{"formula": "reaction of the HF2⁻ anion with AlCl2(H2O)–OAl(OH)2(H2O) (model compound for Al2O3) that cleaves the Al–O linkage in water", "case": "explicit solvation by 3 further H2O, 1 mol dm⁻³ etchant, mechanism in which the metal first coordinates the new ligand", "xc": "LC-ωPBE-D3(BJ)/SMD//B3LYP-D4", "remark": "this method missed its lab check; includes the metal's uptake of water; the metal may hold too few waters; forms with a further bridge, which can be much lower, were left out", "G(reactant complex) − G(separated reactants) at 25 °C [kJ/mol]": -28.5, "ΔG_TS1 referenced to the separate reactants (Al–F bond making and H transfer, T = 25 °C) [kJ/mol]": -3.3, "G(first intermediate) − G(separated reactants) at 25 °C (intermediate with the bond intact and a new non-water group on the metal) [kJ/mol]": -53.9, "free energy of the Al–F bond-forming/H-transfer transition state TS2 at 25 °C relative to the reactants at infinite separation [kJ/mol]": -23.5, "ΔG(separated reactants → Int2) at 25 °C, with the bond still intact and a new ligand other than water on the metal [kJ/mol]": -68.3, "Gibbs free energy change from the isolated reactants to transition state 3 (aluminum–oxygen bond scission) at 25 °C [kJ/mol]": -35.5}
{"formula": "HF2⁻ attack on SiH(GeH3)(OH)–H (molecular model of SiGe) in water with rupture of the Si–H bond", "case": "extra explicit waters: 3, etchant: 1 M, mechanism: associative", "xc": "ωB97M-V/SMD//B3LYP-D4", "remark": "this method missed its lab check", "G(reactant complex) − G(separated reactants) at 25 °C [kJ/mol]": 20.1, "free energy of the Si–F bond-forming transition state TS1 relative to the isolated reactants at 25 °C [kJ/mol]": 57.8, "Gibbs free energy change for forming the intermediate adduct from the separated reactants at 25 °C [kJ/mol]": 26.8, "G(TS2) − G(separated reactants) for the Si–H bond-breaking and H-transfer step at 25 °C [kJ/mol]": 55.3, "product-complex free energy at 25 °C, referenced to the free reactants [kJ/mol]": -90.2}
{"formula": "oxidation of the Ge–Si bond in the SiGe cluster model Ge(SiH3)2(OH)-SiH3 by ClO⁻ in water", "case": "3 additional explicit water molecules, 1 M etchant, stepwise oxidation", "xc": "LC-ωPBE-D3(BJ)/SMD//B3LYP-D4", "remark": "this method missed its lab check", "G(reactant complex) − G(separated reactants) at 25 °C [kJ/mol]": 22.2, "free energy of the Si–O bond-forming transition state TS1 relative to the isolated reactants at 25 °C [kJ/mol]": 44.1, "Gibbs energy change on forming the intermediate (bond not yet broken) from the isolated reactants at 25 °C [kJ/mol]": 41.7, "Gibbs energy of the second transition state relative to the separated reactants (Ge-O forms, Ge-Si breaks and O-Cl breaks, 25 °C) [kJ/mol]": 58.2, "product-complex free energy at 25 °C, referenced to the free reactants [kJ/mol]": -394.7}
{"formula": "the aqueous cleavage of the Si-N bond of Si(CH3)3-NHSiH3 (a cluster model of SiCN) by HF with HCl", "case": "3 further explicit waters, etchant at 1 mol/L, its parts already together, direct path with no adduct", "xc": "PBE0-D3(BJ)/SMD//B3LYP-D4", "remark": "this method missed its lab check", "G(reactant complex) − G(separated reactants) at 25 °C [kJ/mol]": -18.3, "Gibbs energy of activation Δ‡G with respect to the separate reactants (Si-F forms as Si-N breaks, transfer of 2 H, T = 25 °C) [kJ/mol]": 26.8, "product-complex free energy at 25 °C, referenced to the free reactants [kJ/mol]": -57.2}
{"formula": "Si–N bond cleavage in the silicon nitride cluster model Si(NH2)2(OH)-N(SiH3)2 by two HF molecules in aqueous solution", "case": "3 more waters included explicitly, 1 mol dm⁻³ etchant with its components already associated, proceeds associatively", "xc": "ωB97M-V/SMD//B3LYP-D4", "remark": "this method missed its lab check", "G(reactant complex) − G(separated reactants) at 25 °C [kJ/mol]": -4.9, "ΔG_TS1 referenced to the separate reactants (Si–F bond making and H transfer, T = 25 °C) [kJ/mol]": 13.1, "ΔG(INT1, adduct) at 25 °C relative to separated reactants [kJ/mol]": -31.1, "Gibbs free energy of TS2 (2 H transfers) relative to the separated reactants at 25 °C [kJ/mol]": -16.5, "ΔG(separated reactants → adduct Int2) at 25 °C [kJ/mol]": -72.5, "Gibbs energy of the third activated complex (Si-F bond forming) minus the summed Gibbs energies of the individual reactants at 25 °C [kJ/mol]": -50.0}
{"formula": "H3PO4-assisted hydrolysis of the Si–Si bond in the silicon cluster model Si(SiH3)2F-SiH3 in aqueous solution", "case": "extra explicit waters: 3, etchant: 1 M, mechanism: associative", "xc": "PBE0-D3(BJ)/SMD//B3LYP-D4", "remark": "this method missed its lab check", "G(reactant complex) − G(separated reactants) at 25 °C [kJ/mol]": 14.7, "relative Gibbs free energy of TS1 (Si-O bond forming and 2 H transfers, 25 °C, separated reactants set to zero) [kJ/mol]": 85.9, "ΔG(INT1, adduct) at 25 °C relative to separated reactants [kJ/mol]": 62.9, "ΔG(separated reactants → TS2) for Si–Si bond cleavage at 25 °C [kJ/mol]": 111.7, "relative free energy of the bond-cleaved second intermediate bearing a new group on its center (25 °C, sum of isolated reactants set to zero) [kJ/mol]": 101.8, "TS3 Gibbs energy vs. free reactants (2 H transfers, 25 °C) [kJ/mol]": 100.6}
{"formula": "the aqueous cleavage of the Si-O bond of Si(OH)3-OH by water (helped by acetic acid)", "case": "3 further explicit waters, etchant at 1 mol/L, associative path", "xc": "ωB97M-V/SMD//B3LYP-D4", "remark": "this method missed its lab check", "G(reactant complex) − G(separated reactants) at 25 °C [kJ/mol]": 12.1, "relative Gibbs free energy of TS1 (Si-O bond forming and 2 H transfers, 25 °C, separated reactants set to zero) [kJ/mol]": 72.9, "Gibbs free energy change for forming the intermediate adduct from the separated reactants at 25 °C [kJ/mol]": 51.2, "Gibbs energy at 25 °C of the second transition state, where the silicon–oxygen bond breaks, referenced to infinitely separated reactants [kJ/mol]": 51.7, "product-complex free energy at 25 °C, referenced to the free reactants [kJ/mol]": 13.1}
{"formula": "the aqueous cleavage of the Si-O bond of Si(OH)3-OSi(OH)3 (a cluster model of SiO2) by H3PO4", "case": "1 further explicit water, etchant at 1 mol/L, associative path", "xc": "PBE0-D3(BJ)/SMD//B3LYP-D4", "remark": "this method missed its lab check", "G(reactant complex) − G(separated reactants) at 25 °C [kJ/mol]": -12.0, "ΔG_TS1 referenced to the separate reactants (Si–O bond making and H transfer, T = 25 °C) [kJ/mol]": 58.3, "ΔG(INT1, adduct) at 25 °C relative to separated reactants [kJ/mol]": 29.0, "Gibbs free energy of TS2 (2 H transfers) relative to the separated reactants at 25 °C [kJ/mol]": 68.3, "ΔG(separated reactants → adduct Int2) at 25 °C [kJ/mol]": 55.7, "Gibbs free energy change from the isolated reactants to transition state 3 (silicon–oxygen bond scission) at 25 °C [kJ/mol]": 63.6}
{"formula": "neutral aqueous hydrolysis of Si(OH)3–OSi(OSiH3)3 (a cluster mimicking SiO2) at the Si–O bond", "case": "associative route in pure H₂O, 3 explicit waters in addition to the reactants", "xc": "r²SCAN-D4/SMD//B3LYP-D4", "remark": "this method missed its lab check", "G(reactant complex) − G(separated reactants) at 25 °C [kJ/mol]": 6.8, "ΔG(INT1, adduct) at 25 °C relative to separated reactants [kJ/mol]": 46.2, "ΔG(separated reactants → adduct Int2) at 25 °C [kJ/mol]": 68.6, "Gibbs free energy change at 25 °C from the isolated reactants to the third transition state (transfer of hydrogen) [kJ/mol]": 67.5, "free energy of adduct intermediate IM3 with respect to the isolated reactants at 25 °C [kJ/mol]": 71.2, "product-complex free energy at 25 °C, referenced to the free reactants [kJ/mol]": 23.3}
{"formula": "the aqueous oxidation of the Ge-Si bond of GeH2(SiH3)-SiH3 (a cluster model of SiGe) by H2O2", "case": "2 further explicit waters, etchant at 1 mol/L, multistep oxidation", "xc": "ωB97M-V/C-PCM//B3LYP-D4", "remark": "this method missed its lab check", "G(reactant complex) − G(separated reactants) at 25 °C [kJ/mol]": 34.8, "Gibbs energy change on forming the intermediate (bond not yet broken) from the isolated reactants at 25 °C [kJ/mol]": 131.6, "Gibbs energy of the second transition state relative to the separated reactants (Ge-O forms, Ge-Si breaks, O-O breaks and H transfer, 25 °C) [kJ/mol]": 147.9, "product-complex free energy at 25 °C, referenced to the free reactants [kJ/mol]": -392.6}
{"formula": "aqueous oxidation of the Ge-Si bond of Ge(OH)-Si at a corner of a ten-atom cage cut from silicon and capped with H, as on a (111) face, with Si elsewhere (a cluster model of SiGe) by peracetic acid", "case": "3 additional explicit water molecules, 1 M etchant, stepwise oxidation", "xc": "LC-ωPBE-D3(BJ)/SMD//B3LYP-D4", "remark": "this method missed its lab check", "G(reactant complex) − G(separated reactants) at 25 °C [kJ/mol]": 9.3, "free energy of the Si–O bond-forming transition state TS1 relative to the isolated reactants at 25 °C [kJ/mol]": 80.0, "Gibbs energy change on forming the intermediate (bond not yet broken) from the isolated reactants at 25 °C [kJ/mol]": 65.8, "Gibbs energy of the second transition state relative to the separated reactants (Ge-O forms, Ge-Si breaks and O-O breaks, 25 °C) [kJ/mol]": 98.9, "product-complex free energy at 25 °C, referenced to the free reactants [kJ/mol]": -406.2}
{"formula": "the aqueous cleavage of the Ta-O bond of TaO(OH)2-OTaO(OH)2 (a cluster model of Ta2O5) by water", "case": "1 further explicit water, in pure water, hydrolysis", "xc": "ωB97M-V/C-PCM//B3LYP-D4", "remark": "this method missed its lab check; includes the metal's uptake of water; the metal may hold too few waters; forms with a further bridge, which can be much lower, were left out", "G(reactant complex) − G(separated reactants) at 25 °C [kJ/mol]": -67.0, "product-complex free energy at 25 °C, referenced to the free reactants [kJ/mol]": 24.3}
{"formula": "aqueous reaction of H2O2 with GeH2(GeH3)-GeH3 (a model cluster for germanium) that oxidizes the Ge–Ge bond", "case": "microsolvated with 1 extra H2O, 1 mol·L⁻¹ etchant, oxidation in a single step", "xc": "ωB97M-V/SMD//B3LYP-D4", "remark": "this method missed its lab check", "G(reactant complex) − G(separated reactants) at 25 °C [kJ/mol]": 29.2, "ΔG‡ (separated-reactant reference), 2 Ge-O bonds form while Ge-Ge and O-O break, 25 °C [kJ/mol]": 181.5, "product-complex free energy at 25 °C, referenced to the free reactants [kJ/mol]": -328.3}
{"formula": "reaction in which two HF molecules split the Si–O bond of Si(CH3)(OH)2–OSiH3 (a cluster model of a low-dielectric-constant organosilicate) in water", "case": "3 more waters included explicitly, 1 mol dm⁻³ etchant with its components already associated, proceeds associatively", "xc": "ωB97M-V/SMD//B3LYP-D4", "remark": "this method missed its lab check", "G(reactant complex) − G(separated reactants) at 25 °C [kJ/mol]": 22.9}
{"formula": "aqueous cleavage of the Si-P bond in SiF3-PH2 (cluster model of phosphorus-doped silicon) by HF2⁻", "case": "extra explicit waters: 3, etchant: 1 M, mechanism: associative", "xc": "ωB97M-V/SMD//B3LYP-D4", "remark": "this method missed its lab check", "G(reactant complex) − G(separated reactants) at 25 °C [kJ/mol]": 33.3, "ΔG(INT1, adduct) at 25 °C relative to separated reactants [kJ/mol]": -15.9, "free energy of the Si–F bond-forming/H-transfer transition state TS2 at 25 °C relative to the reactants at infinite separation [kJ/mol]": 6.0, "ΔG(separated reactants → adduct Int2) at 25 °C [kJ/mol]": -11.7, "TS3 Gibbs energy vs. free reactants (2 H transfers, 25 °C) [kJ/mol]": -4.2, "free energy of adduct intermediate IM3 with respect to the isolated reactants at 25 °C [kJ/mol]": -98.7}
{"formula": "aqueous oxidation of the Si-H bond of SiH(GeH3)2-H (a SiGe cluster model) by H2O2 with HF", "case": "1 mol dm⁻³ preassociated etchant, 3 further water molecules treated explicitly, oxidation in more than one elementary step", "xc": "PBE0-D3(BJ)/SMD//B3LYP-D4", "remark": "this method missed its lab check", "G(reactant complex) − G(separated reactants) at 25 °C [kJ/mol]": 23.2, "ΔG_TS1 referenced to the separate reactants (Si–O bond making and H transfer, T = 25 °C) [kJ/mol]": 135.2, "Gibbs free energy change for forming the intermediate adduct from the separated reactants at 25 °C [kJ/mol]": 102.4, "relative free energy ΔG of transition state 2 (H–O formation with rupture of Si–H and O–O) at 25 °C with the separated reactants taken as zero [kJ/mol]": 130.5, "product-complex free energy at 25 °C, referenced to the free reactants [kJ/mol]": -389.2}
{"formula": "hydrolytic Si–N scission by the acid H3O⁺(aq) in a Si(OH)3-NHSi(NH2)3 cluster representing silicon nitride", "case": "extra explicit waters: 3, etchant: 1 M, mechanism: associative", "xc": "ωB97M-V/SMD//B3LYP-D4", "remark": "this method missed its lab check", "G(reactant complex) − G(separated reactants) at 25 °C [kJ/mol]": -22.8, "free energy of the Si–O bond-forming transition state TS1 relative to the isolated reactants at 25 °C [kJ/mol]": 29.8, "ΔG(INT1, adduct) at 25 °C relative to separated reactants [kJ/mol]": 13.7, "relative Gibbs energy of TS2 (hydrogen transfer, 25 °C, separated reactants as zero) [kJ/mol]": 23.8, "ΔG(separated reactants → adduct Int2) at 25 °C [kJ/mol]": -9.2, "Gibbs free energy change from the isolated reactants to transition state 3 (silicon–nitrogen bond scission) at 25 °C [kJ/mol]": -4.2}
{"formula": "Si–O bond-breaking step in the wet etching of SiO2 (modeled by the Si(OSiH3)2F-OSiH3 cluster) by CH3COOH(aq)", "case": "extra explicit waters: 3, etchant: 1 M, mechanism: associative", "xc": "ωB97M-V/SMD//B3LYP-D4", "remark": "this method missed its lab check", "G(reactant complex) − G(separated reactants) at 25 °C [kJ/mol]": 24.8, "free energy of the Si–O bond-forming transition state TS1 relative to the isolated reactants at 25 °C [kJ/mol]": 56.4, "Gibbs free energy change for forming the intermediate adduct from the separated reactants at 25 °C [kJ/mol]": 53.9, "ΔG(separated reactants → TS2) for Si–O bond cleavage with transfer of hydrogen at 25 °C [kJ/mol]": 75.9, "product-complex free energy at 25 °C, referenced to the free reactants [kJ/mol]": 60.9}
{"formula": "Si–O bond cleavage in water of the SiON model cluster Si(NH2)3–OSiH3 by OH⁻ accompanied by N(CH3)4⁺", "case": "3 more waters included explicitly, 1 mol dm⁻³ etchant with its components already associated, proceeds associatively", "xc": "PBE0-D3(BJ)/SMD//B3LYP-D4", "remark": "this method missed its lab check", "G(reactant complex) − G(separated reactants) at 25 °C [kJ/mol]": 15.2, "ΔG_TS1 referenced to the separate reactants (Si–O bond making and H transfer, T = 25 °C) [kJ/mol]": 58.7, "Gibbs free energy change for forming the intermediate adduct from the separated reactants at 25 °C [kJ/mol]": 21.3, "Gibbs energy at 25 °C of the second transition state, where the silicon–oxygen bond breaks, referenced to infinitely separated reactants [kJ/mol]": 41.3, "product-complex free energy at 25 °C, referenced to the free reactants [kJ/mol]": -14.2}
{"formula": "the aqueous cleavage of the Ta-O bond of TaO(OH)2-OTaO(OH)2 (a cluster model of Ta2O5) by HF2⁻", "case": "1 further explicit water, etchant at 1 mol/L, a path on which the metal first binds the new group", "xc": "r²SCAN-D4/SMD//B3LYP-D4", "remark": "this method missed its lab check; includes the metal's uptake of water; the metal may hold too few waters; with so few waters the separated reactants lie too high, so the etchant seems too reactive; forms with a further bridge, which can be much lower, were left out", "G(reactant complex) − G(separated reactants) at 25 °C [kJ/mol]": -23.1, "free energy of the Ta–F bond-forming transition state TS1 relative to the isolated reactants at 25 °C [kJ/mol]": -18.5, "G(first intermediate) − G(separated reactants) at 25 °C (intermediate with the bond intact and a new non-water group on the metal) [kJ/mol]": -85.2, "free energy of the Ta–F bond-forming/H-transfer transition state TS2 at 25 °C relative to the reactants at infinite separation [kJ/mol]": -60.8, "ΔG(separated reactants → Int2) at 25 °C, with the bond still intact and a new ligand other than water on the metal [kJ/mol]": -128.9, "Gibbs free energy change from the isolated reactants to transition state 3 (tantalum–oxygen bond scission) at 25 °C [kJ/mol]": -70.8}
{"formula": "the aqueous cleavage of the In-P bond of In(OH)2(H2O)-PH2 (a cluster model of InP) by acid hydrolysis with H3O⁺", "case": "2 further explicit waters, etchant at 1 mol/L, hydrolysis", "xc": "LC-ωPBE-D3(BJ)/SMD//B3LYP-D4", "remark": "this method missed its lab check; includes the metal's uptake of water; the metal may hold too few waters", "G(reactant complex) − G(separated reactants) at 25 °C [kJ/mol]": -43.9, "relative Gibbs energy of transition state 1 with respect to the separated reactants, 3 H transfers, at 25 °C [kJ/mol]": 27.1, "G_rel of the intermediate (bond retained, no new ligand but H₂O on the metal, T = 25 °C, isolated reactants as zero) [kJ/mol]": -23.0, "Gibbs energy at 25 °C of the second transition state, where the indium–phosphorus bond breaks, referenced to infinitely separated reactants [kJ/mol]": -3.3, "product-complex free energy at 25 °C, referenced to the free reactants [kJ/mol]": -21.5}
{"formula": "the aqueous cleavage of the Si-Si bond of SiH(OH)-Si on an edge of a ten-atom cage cut from silicon and capped with H, as on a (100) face (a cluster model of silicon) by water (helped by H3PO4)", "case": "3 further explicit waters, etchant at 1 mol/L, associative path", "xc": "r²SCAN-D4/SMD//B3LYP-D4", "remark": "this method missed its lab check", "G(reactant complex) − G(separated reactants) at 25 °C [kJ/mol]": 5.0, "ΔG(INT1, adduct) at 25 °C relative to separated reactants [kJ/mol]": 73.4, "ΔG(separated reactants → TS2) for Si–Si bond cleavage at 25 °C [kJ/mol]": 92.8, "relative free energy of the bond-cleaved second intermediate bearing a new group on its center (25 °C, sum of isolated reactants set to zero) [kJ/mol]": 65.5, "TS3 Gibbs energy vs. free reactants (2 H transfers, 25 °C) [kJ/mol]": 55.9, "product-complex free energy at 25 °C, referenced to the free reactants [kJ/mol]": -47.2}
{"formula": "the aqueous cleavage of the Si-H bond of SiH2(OH)-H by F⁻", "case": "3 further explicit waters, etchant at 1 mol/L, associative path", "xc": "PBE0-D3(BJ)/SMD//B3LYP-D4", "remark": "this method missed its lab check", "G(reactant complex) − G(separated reactants) at 25 °C [kJ/mol]": 16.1, "free energy of the Si–F bond-forming transition state TS1 relative to the isolated reactants at 25 °C [kJ/mol]": 44.6, "ΔG(INT1, adduct) at 25 °C relative to separated reactants [kJ/mol]": 31.4, "relative free energy of the bond-cleaved second intermediate bearing a new group on its center (25 °C, sum of isolated reactants set to zero) [kJ/mol]": 76.3, "Gibbs free energy change at 25 °C from the isolated reactants to the third transition state (transfer of hydrogen) [kJ/mol]": 86.5, "product-complex free energy at 25 °C, referenced to the free reactants [kJ/mol]": -41.3}
{"formula": "reaction Si(OH)3-Si(SiH3)3 + OH⁻ (Si-Si cleavage, aqueous, Si cluster model)", "case": "extra explicit waters: 3, etchant: 1 M, mechanism: associative", "xc": "r²SCAN-D4/SMD//B3LYP-D4", "remark": "this method missed its lab check", "G(reactant complex) − G(separated reactants) at 25 °C [kJ/mol]": -25.5, "ΔG_TS1 referenced to the separate reactants (Si–O bond making and H transfer, T = 25 °C) [kJ/mol]": 32.9, "ΔG(INT1, adduct) at 25 °C relative to separated reactants [kJ/mol]": 6.2, "relative free energy of the bond-cleaved second intermediate bearing a new group on its center (25 °C, sum of isolated reactants set to zero) [kJ/mol]": -55.8, "Gibbs free energy change at 25 °C from the isolated reactants to the third transition state (transfer of hydrogen) [kJ/mol]": -47.1, "product-complex free energy at 25 °C, referenced to the free reactants [kJ/mol]": -98.4}